Calculated properties

1. zinc-blende carborundum, potassium dopant on a silicon site, defect density 1e20 cm-3, +1 charge state, 2 unpaired spins, electron-phonon scattering not included: HSE06 (partly with r²SCAN force constants) + T-matrix and Boltzmann transport (remark: the same calculation in r2SCAN missed its lab check on dopants that give free carriers; the defect's scattering is probably a little low; leaves out scattering by the defect's spin or reorientation; may not be converged in the phonon mesh) κ_lat at 300 K with the defect modeled as a pure force-constant perturbation 214 W/m·K